First-principles data

DFT (PBEsol) predicts that the (001) surface of LiAlO2 [P41212] (6.3 Å film) has a surface energy of 1.69 J/m2.
PBE+D3(BJ) gives the (110) face of CsCl-type CsBr (12.0 Å thick) (remark: doubtful: it includes the strain energy of another functional's geometry) a surface energy of 0.25 J/m2.
DFT (PBEsol) gives the (0001) face of Re1 W4 [R-3m, No. 166] (9.1 Å thick) a surface energy of 3.91 J/m2.
DFT (PBE) predicts that the (10-10) face of Au1 Ni1 Sn2 [P-3m1, No. 164] (10.9 Å thick) has a surface energy of 0.76 J/m2.
DFT (PBEsol) gives the (11-20) surface of AgCu [P3m1] (8.2 Å film) a surface energy of 1.24 J/m2.
EAM (force field) gives the (010) face of Ag1 Au2 [Immm, No. 71] (10.2 Å thick) a surface energy of 1.03 J/m2.
DFT (PBEsol) gives the (100) face of Co1 Ni1 Si4 [Pmmn, No. 59] (7.5 Å thick) a surface energy of 1.78 J/m2.
DFT (r2SCAN) predicts that the (11-20) face of Pb4 S2 Sn1 Te3 [R-3m, No. 166] (4.4 Å thick) has a surface energy of 0.17 J/m2.
RPBE predicts that the (010) face of Ge1 O4 Sn1 [Cmmm, No. 65] (6.6 Å thick) (remark: doubtful: it includes the strain energy of another functional's geometry) has a surface energy of 0.57 J/m2.
MACE-MPA-0 (machine-learned potential) predicts that the (010) surface of IrNiSi2 [Pmc21] (11.9 Å film) has a surface energy of 2.41 J/m2.
DFT (PBE) predicts that the (010) face of C4 Hf2 Nb1 Ta1 [C2/m, No. 12] (4.8 Å thick) has a surface energy of 3.51 J/m2.
DFT (PBEsol) gives the (11-20) face of In1 N2 Sc1 [R-3m, No. 166] (9.9 Å thick) (remark: doubtful: it includes the strain energy of another functional's geometry) a surface energy of 2.14 J/m2.
DFT (r2SCAN) gives the (001) surface of RhSn [P213] (5.1 Å film) (remark: doubtful: it includes the strain energy of another functional's geometry) a surface energy of 1.03 J/m2.
DFT (PBEsol) predicts that the (001) face of MnP-type PtSi (15.0 Å thick) (remark: doubtful: it includes the strain energy of another functional's geometry) has a surface energy of 1.75 J/m2.
DFT (PBE) gives the (10-10) face of Al2 Ga1 In1 O6 [P-3m1, No. 164] (8.2 Å thick) (remark: doubtful: it includes the strain energy of another functional's geometry) a surface energy of 0.92 J/m2.
PET-OMAD-S (machine-learned potential) gives the (001) surface of ZnWO4 [P2/c] (9.8 Å film) a surface energy of 1.03 J/m2.
DFT (PBEsol) predicts that the (100) surface of Cu2NI [C2] (9.4 Å film) has a surface energy of 0.34 J/m2.
PET-OMat-S (machine-learned potential) predicts that the (110) surface of Co2PtNiAl4 [P4/mmm] (8.0 Å film) has a surface energy of 1.72 J/m2.
PW91 predicts that the (11-20) face of Al2 N1 P1 [P3m1, No. 156] (3.5 Å thick) (remark: doubtful: it includes the strain energy of another functional's geometry) has a surface energy of 0.48 J/m2.
PET-OMat-S (machine-learned potential) predicts that the (110) face of Cr1 Mn1 Te2 [P4/mmm, No. 123] (5.7 Å thick) has a surface energy of 0.25 J/m2.
PBE+D3(BJ) gives the (11-20) face of Cs2 O1 [R-3m, No. 166] (10.7 Å thick) (remark: doubtful: it includes the strain energy of another functional's geometry) a surface energy of 0.25 J/m2.
DFT (PBEsol) predicts that the (101) face of La1 Mn2 Si2 [I4/mmm, No. 139] (7.4 Å thick) has a surface energy of 1.88 J/m2.
DFT (PBE) predicts that the (010) surface of Bi2Sb2Te5Se [Cm] (8.6 Å film) has a surface energy of 0.25 J/m2.
PET-MAD-S 1.6 (machine-learned potential) predicts that the (11-20) surface of HfMoN2 [P-6m2] (4.4 Å film) has a surface energy of 2.54 J/m2.
DFT (PBEsol) gives the (010) face of Ba1 O3 Se1 [P2_1/m, No. 11] (8.5 Å thick) a surface energy of 0.49 J/m2.
PET-OMAD-S (machine-learned potential) gives the (10-10) face of Ag1 Mg1 [R-3m, No. 166] (5.2 Å thick) a surface energy of 0.86 J/m2.
DFT (PBEsol) predicts that the (010) face of alpha-RbC2N3 (9.8 Å thick) has a surface energy of 0.09 J/m2.
WC gives the (10-10) face of Mg2 S3 Sn1 [P-3m1, No. 164] (13.1 Å thick) (remark: doubtful: it includes the strain energy of another functional's geometry) a surface energy of 0.93 J/m2.
vdW-DF-cx gives the (11-20) face of C1 Hf1 N1 Ti1 [R3m, No. 160] (9.4 Å thick) (remark: doubtful: it includes the strain energy of another functional's geometry) a surface energy of 3.70 J/m2.
DFT (LDA) predicts that the (110) face of c-BN (12.8 Å thick) (remark: doubtful: it includes the strain energy of another functional's geometry) has a surface energy of 3.41 J/m2.
DFT (PBEsol) predicts that the (11-20) surface of NiCu [P-6m2] (7.4 Å film) has a surface energy of 2.36 J/m2.
MEAM (force field) gives the (10-10) face of hcp Y [P6_3/mmc, No. 194] (15.6 Å thick) a surface energy of 1.59 J/m2.